Compound; System; Functional; Remark; 33 component of the piezoelectric strain tensor d [pm/V]; 31 component of the piezoelectric strain tensor d [pm/V]; 15 component of the piezoelectric strain tensor d [pm/V]; Substrate-clamped piezoelectric response d33,f along c [pm/V]
wurtzite ZnO with Zr on 2.08% of the cation sites and compensating vacancies on 2.08% of the cation sites; stress-free, one quasi-random Zn46ZrO48 cell, single domain; r2SCAN+rVV10; this method missed its lab check; 14.9; -6.9; -13.4; 7.30